DFT results

Task: estimate the transition-state theory on rev-vdW-DF2//r2SCAN+rVV10 result for the etch step (*N)2(*NH)SiF + HF(g) + HF(g) → (*N)(*NH)SiF2 + *NH + HF(g) (HF breaking the Si-N back bond (to *N), with a second HF as the proton's relay) on a-Si3N4 slab carrying 4.3 F and 4.3 NH per nm² of surface (Si site with initial bond lengths Si-F 1.59 Å and Si-N 1.69, 1.80, 1.84 Å, breaking the 1.80 Å bond, 1.16 nm² cell) (remark: r2SCAN+rVV10 missed its lab check on barriers; its edge-sharing tetrahedra may be unusually reactive; one patch of a glass that a learned potential made; one site of one small amorphous model; the surface is metastable, as it has a lower form).
Answer: log10 of the rate constant of crossing the barrier in s⁻¹ (from the adsorbed state, 25 °C) -8.7, log10 of the rate constant of crossing the barrier in s⁻¹ (from the adsorbed state, 250 °C) -0.1 and log10 of the rate constant of crossing the barrier in s⁻¹ (from the adsorbed state, 600 °C) 4.5

Q: What does transition-state theory on RPBE with PBEsol's prefactor give for a single Mg adatom at a densely packed step edge of Ta(110) (remark: the same calculation in r2SCAN+rVV10 missed its lab check on barriers)?
A: The rate per path of descending the step by a hop (25 °C) is 30000 s⁻¹, the rate per path of descending the step by a hop (100 °C) is 1.2e+06 s⁻¹, the rate per path of descending the step by a hop (250 °C) is 7.9e+07 s⁻¹ and the rate per path of descending the step by a hop (400 °C) is 8.1e+08 s⁻¹.

Q: What does r2SCAN+rVV10 give for antipolar orthorhombic Pbca HfO2 with an yttrium cation fraction of 12.5% and a compensating oxygen-vacancy concentration of 3.12% of O sites (in-plane cell vectors of the polar phase's (111) plane scaled by +2% biaxial strain, own orientation of lowest energy, one special quasi-random Hf28Y4O62 cell) (remark: not checked against measurements)?
A: The shortest edge of the pseudocubic cell is 5.090 Å, the middle edge of the pseudocubic cell is 5.149 Å and the longest edge of the pseudocubic cell is 5.258 Å.

Task: estimate the PBEsol on HSE06 geometries result for nitrogen substituting for arsenic adjacent to tin substituting for gallium (N_As–Sn_Ga) in gallium arsenide (charge 0, spin 1/2, about C3v symmetry, nucleus: N with 3 Ga at 2.03 Å and 1 Sn at 2.37 Å, part of the defect and with the most spin) (remark: a mean over unlike nuclei or directions).
Answer: isotropic ¹⁴N hyperfine coupling a 100 MHz, axial ¹⁴N hyperfine coupling b (A∥ = a + 2b) 6.01 MHz, quadrupole coupling eQVzz/h of ¹⁴N -0.24 MHz and net spin on the atom (in its Voronoi cell) 0.168 electrons

Q: What does r²SCAN give for Si at the Σ17 (530)[001] symmetric tilt grain boundary in bcc W (one solute atom per 0.88 nm²) (remark: not checked against measurements)?
A: The free-surface segregation energy from a substitutional site in bulk W (negative if bound) (solute at its most stable site on either fracture surface) is -2.98 eV.

Q: What does HSE06 on r2SCAN geometries give for an O atom (bonded to 3 Ga; 2.64 Å from the defect) at an O vacancy holding one H (charge -1; as H on metal; the missing O was bonded to 3 Ga; nearest metals Ga at 1.4 Å, Ga at 1.9 Å, Ga at 2.0 Å, Ga at 3.2 Å and Ga at 3.5 Å) in amorphous indium-gallium oxide (1:5 In:Ga) (remark: such values missed their lab check; a learned potential made the glass; metals trap two of the electrons, and in HSE06 such forms are almost never as stable as charge +1)?
A: The quadrupole coupling C_Q of ¹⁷O is 5.39 MHz.

Q: What does LAK ΔSCF on r2SCAN geometries give for an In atom (neighbours O at 2.06, 2.15, 2.23, 2.23 and 2.39 Å; H at 1.83 Å; nearest metal Zn at 3.03 Å; 1.83 Å from the defect) at interstitial H (charge -1; as H on metal; nearest metals In at 1.8 Å, In at 2.1 Å, Zn at 2.2 Å, Zn at 2.4 Å and Zn at 3.2 Å) in amorphous 1:1:4 indium-gallium-zinc oxide (remark: not checked against measurements; a learned potential made the glass; usually not the lowest form at this charge; without the cell's charged background, about 0.2 eV higher per unit of positive charge)?
A: The core-level In 3d binding-energy shift (relative to its element's mean in the defect-free film) is -0.28 eV.

Q: What does TASK give for W on Ga's site near the interface of amorphous HfO2 on amorphous InGaZnO4 (1.4 Å into the amorphous InGaZnO4 from interface 1) (remark: one site in one model; one charge is only metastable; the glass itself may hold the carrier)?
A: The transition level above valence band of amorphous InGaZnO4 (+1/0) is 2.95 eV.

Task: estimate the rev-vdW-DF2 result for the band of the Si-O stretch of OH bonded to Si (the higher in wavenumber of 2 such; one mode per cell) at the reacting site after the step O-SiH3* + H2O → O-SiH2(OH)* + H2 (earlier: SiH3(NiPr2) binds at O-H and loses NiPr2 as HNiPr2) on SiO2(101) (α-cristobalite, 4.9 single silanols/nm²) (cell covering 1.6 square nanometres) (remark: the product may have lower forms).
Answer: mean length of the stretching bonds 1.630 Å

Q: What does rev-vdW-DF2 give for the reaction MoH2Cp2* → MoHCp2* + H* on Si-terminated tetragonal MoSi2(112) precovered with 4.8 CH3 per nm² (1.65 nm² of surface per periodic cell) (remark: this method missed its lab check on clean surfaces' barriers; the surface itself rearranges; the layer rearranges into a higher form than its reference, and a lower one may exist; the clean surface was searched harder than the layer; it binds differently on the clean surface)?
A: The energy of the transition state less that on the clean surface, both relative to the gas is 1.41 eV.

Q: What does HSE give for platinum substituting for tin (Pt_Sn) in rutile tin dioxide (charge +1, spin 1/2, about D2h symmetry, nucleus: Sn with 6 O at 2.06 to 2.07 Å, 4.77 Å from the atom with the most spin, mean of 4 alike)?
A: The net spin on the atom (in its Voronoi cell) is 0.000 electrons.

Q: What does DD-PBE0 on HSE06 geometries give for Fe on Si's site in 3C-SiC (space group F-43m) (3C polytype, charge +2, spin 1, about Td symmetry, nucleus: Si with 4 C at 1.88 to 1.90 Å, 6.17 Å from the atom with the most spin, mean of 12 alike) (remark: may be spin-contaminated)?
A: The net spin on the atom (in its Voronoi cell) is 0.000 electrons.

Task: estimate the HISS result for a Si vacancy with added 4 H near the interface of HfO2 on Si(001) (3.1 Å into the Si from interface 1, the upper (001) face of Si against HfO2) (remark: one site in one model; its depth differs with its charge; the same calculation in HSE06 missed its lab check).
Answer: transition level above valence band of Si (+2/+1) 0.34 eV and transition level above valence band of Si (+1/0) 0.71 eV

Q: What does HSE give for a near-interface O vacancy with incorporated N in the GeO2/Ge(001) stack (at a depth of 0.4 Å in amorphous GeO2 from interface 1) (remark: one site in one model)?
A: The net spin moment (charge state -1) is 0.00 μB, the length of the N atom's shortest bond, to Ge (charge state -1) is 1.749 Å and the intrinsic atomic orbital (IAO) charge of the N atom (charge state -1) is -1.05 e.

Task: estimate the ωB97X-D3(BJ) result for the reaction of SiH3N(CH3)2 with Si2Cl6 to form CH3N(CH3)SiH2SiCl3 and SiHCl3 in the gas phase.
Answer: Si-H distance (reacting bond in the first reactant) 1.49 Å, Si-H Mayer bond order (reacting bond in the first reactant) 0.95, Hirshfeld charge on the Si in the first reactant 0.34 e, Si-Si distance (reacting bond in the second reactant) 2.31 Å, Si-Si Mayer bond order (reacting bond in the second reactant) 0.90 and Hirshfeld charge on the Si at the reaction site in the second reactant 0.24 e

Q: What does r2SCAN molecular dynamics give for the recoil ejection of O from the surface of Cl-covered monoclinic HfO2(-111) with 2.3 terminal (on-top) and 6.9 bridging Cl per nm² (one trajectory, O atom with 3 O-Hf bonds to the surface, 2.20 Å down from the highest atom, given 14.02 eV at 50° from the outward surface normal, random unshadowed azimuth, cell area 1.31 nm², T = 0 K) (remark: may be off, as the trajectory didn't conserve energy well)?
A: The force pulling the O back (at 91.66 fs) is 1.53 eV/Å, the force pulling the O back (at 111.91 fs) is -0.26 eV/Å, the force pulling the O back (at 131.94 fs) is 0.01 eV/Å and the force pulling the O back (at 152.13 fs) is 0.05 eV/Å.

Task: estimate the r2SCAN+rVV10 result for the reaction Si-O + H2S → Si-SH + H-O of one molecule with one Si-O bond in borophosphosilicate glass with three B and two P to 14 Si (modelled as Si28B6P4O75) (at one 1.62 Å bond picked for a low transition state, with the attacked Si bonded to 4 O, and the leaving O to 2 Si at an angle of 144° to the bond) (remark: this method missed its lab check on reaction energies; the glass is a bond-switching model).
Answer: reaction energy (from the free gas and the empty glass, negative if favourable) 0.54 eV

Q: What does PBEsol on r2SCAN+rVV10 geometries give for a freestanding Ga2O3 membrane with (100) faces and 6 cation layers, taken from the β polymorph (C2/m) (Miller indices w.r.t. a = 12.2, b = 3.0, c = 5.8 Å, 2 by 1 supercell, clean, 1 V_O and 2 Mg_Ga per 35 Å², dopants in the outermost cation plane) (remark: the same calculation in r2SCAN+rVV10 missed its lab check)?
A: The segregation energy from the film's middle (negative if favorable) is -0.273 eV per Mg.

Q: What does HSE06 on r2SCAN geometries give for an O atom (bonded to 1 Ga and 3 Zn; 3.54 Å from the defect) at an O vacancy holding one H (charge -1; as H on metal; the missing O was bonded to 1 Ga and 3 Zn; nearest metals Zn at 1.8 Å, Zn at 1.9 Å, Zn at 1.9 Å, Ga at 2.3 Å and Zn at 3.2 Å) in amorphous Ga-Zn oxide (Ga:Zn = 1:2) (remark: such values missed their lab check; a learned potential made the glass; metals trap two of the electrons, and in HSE06 such forms are almost never as stable as charge +1)?
A: The quadrupole coupling C_Q of ¹⁷O is -2.49 MHz.

Task: estimate the HISS result for interstitial N2 in amorphous Ga-Zn-O (Ga:Zn = 1:1) (void-adjacent site where it sits as molecular N2 in charge state 0, one N bonded to Zn at 2.33 Å and the other to no metal, EF at the CBM, relative to N2 gas) (remark: a learned potential made the glass; not checked against measurements; without dispersion; one site in one model).
Answer: formation energy (charge 0) 1.02 eV

Q: What does HSE give for gallium substituting for aluminum adjacent to an oxygen self-interstitial (Ga_Al–O_i) in alpha-alumina (space group R-3c, rhombohedral) (energetically preferred configuration in each charge state) (remark: not checked against measurements)?
A: The lowest principal value of the elastic dipole (positive if it expands the crystal) (charge 0) is 13.2 eV, the middle principal value of the elastic dipole (positive if it expands the crystal) (charge 0) is 16.0 eV and the highest principal value of the elastic dipole (positive if it expands the crystal) (charge 0) is 22.6 eV.

Q: What does HSE06 on r2SCAN geometries give for a recoiling Ga atom in gallium phosphide (space group F-43m, cubic) (E_recoil = 13.1 eV, single run, T = 0 K, N = 144 atoms, CN = 4 (P), PKA direction [-1 1 0.2], 43° off the PKA→P bond vector, impact parameter b = 0.5 Å to Ga 3.8 Å ahead) (remark: not checked against measurements)?
A: The potential energy over the perfect crystal's (at the trajectory's highest frame) is 10.40 eV.

Q: What does ωB97M-V//ωB97X-D3(BJ) give for gaseous ScCl3(PMe3) (name: trichloro(trimethylphosphine)scandium)?
A: The P 3p share of the orbital emptied by vertical ionization is 43 %, the Cl 3p share of the orbital emptied by vertical ionization is 18 %, the Sc 3d share of the orbital emptied by vertical ionization is 12 %, the C 2p share of the orbital emptied by vertical ionization is 9 %, the H 1s share of the orbital emptied by vertical ionization is 7 % and the P 3s share of the orbital emptied by vertical ionization is 5 %.

Task: estimate the PBEsol ΔSCF on r2SCAN geometries result for an O atom (bonded to 3 Hf at 2.02 to 2.20 Å; 2.4 Å from the defect's centre; 3.2 Å into the monoclinic HfO2(001) from the electrode's outer plane) at an O vacancy (0.9 Å outside the electrode's outer plane) in a stack of monoclinic HfO2(001) between TiN(111) electrodes (remark: atoms' shifts narrowly missed their lab check; one small model of the interface; the oxide's binding energies are probably too high).
Answer: core-level O 1s binding energy (from the Fermi level, calibrated to one measured line) 531.27 eV

Task: estimate the LAK on r2SCAN geometries result for an In atom (bonded to 6 O; 3.45 Å from the defect) at an O vacancy holding two H (charge 0; as two H on metals; the missing O was bonded to 1 In and 2 Ga; nearest metals Ga at 2.1 Å, In at 2.1 Å, Ga at 2.4 Å, Ga at 3.2 Å and In at 3.7 Å) in amorphous In-Ga-Zn oxide (In:Ga:Zn = 3:2:1) (remark: such values missed their lab check, which had only other elements; a learned potential made the glass).
Answer: quadrupole coupling C_Q of ¹¹⁵In 297 MHz

Q: What does r2SCAN-D4//ωB97X-D3(BJ) give for the gas-phase dissociative ionization e⁻ + VH(vinyl)3 → VH(vinyl)2 + C2H3⁺ + 2 e⁻ (remark: not checked against measurements)?
A: The thermochemical threshold energy at 0 K is 11.00 eV.

Q: What does HSE06 on r2SCAN+rVV10 geometries give for HfO2 (Pca2₁) doped with Ti at 12.5% of the cation sublattice (biaxially strained (+2%) (111) film, single Hf28Ti4O64 SQS, coherent polarization reversal by exchange of the polar and nonpolar spacer layers) (remark: not checked against measurements; may be too low, as this method's own top may lie elsewhere)?
A: The switching barrier is 0.8 meV per formula unit.

Task: estimate the PBEsol with spin-orbit coupling result for 1L-TiOF2 in the NbOI2-type phase (structural relaxation initialized in a polar state) (remark: not checked against measurements; the polar form is unstable; another form is lower than the polar one).
Answer: valence band maximum relative to the vacuum above (at Γ) -8.051 eV and conduction band minimum relative to the vacuum above (at Γ) -5.112 eV

Task: estimate the HSE result for phosphorus substituting for sulfur (P_S) in Ge4SSe3 (space group P-1, triclinic) (atomically ordered alloy, each species in equilibrium with its pure elemental phase) (remark: not checked against measurements).
Answer: formation energy with Fermi level in mid gap 0.89 eV, most stable charge with Fermi level in mid gap -1 e, formation energy with Fermi level at valence band top (charge 0) 1.44 eV and formation energy with Fermi level at valence band top (charge -1) 1.62 eV

Q: What does ωB97M-V/C-PCM//B3LYP-D4 with no outer waters give for [Au(C3H4N2)(OH)](aq) + C3H3N2⁻(aq) ⇌ [Au(C3H3N2)2]⁻(aq) + H2O (ligand, in any protonation state: pyrazole) (remark: the same calculation in ωB97M-V/SMD missed its lab check)?
A: The log10 of the binding constant at 25 °C is 14.7.

Task: estimate the DD-r2SCAN result for C on O's site next to La on Zr's site in monoclinic ZrO2 (space group P21/c) (in its lowest form at each charge) (remark: not checked against measurements).
Answer: lowest principal value of the elastic dipole (positive if it expands the crystal) (charge +3, Fermi level at the valence band top) 2.1 eV, middle principal value of the elastic dipole (positive if it expands the crystal) (charge +3, Fermi level at the valence band top) 24.8 eV and highest principal value of the elastic dipole (positive if it expands the crystal) (charge +3, Fermi level at the valence band top) 28.2 eV

Q: What does optB88-vdW//rev-vdW-DF2 give for the reaction Ru(C6H6)(chd)* → Ru(cyclo[CCHCHCHCHCH])(chd)* + H* on Al-terminated RuAl(100) precovered with 22.3 Ru per nm² (1.61 nm² cell, chd: 1,3-cyclohexadiene) (remark: the same calculation in rev-vdW-DF2 missed its lab check on clean surfaces' barriers; the surface itself rearranges; an adsorbate's ring lies on the surface, and has nearly left its metal; it may split as it lands; the barrier may be far too high, as the path may not begin at the reactant's lowest pose; the program warned about an electronic state; the search may have missed a lower arrangement of the layer; a lower path, on which other bonds change too, may exist; the barrier may be too low, as DFT didn't follow the whole path)?
A: The activation barrier from the adsorbed reactant is 1.54 eV.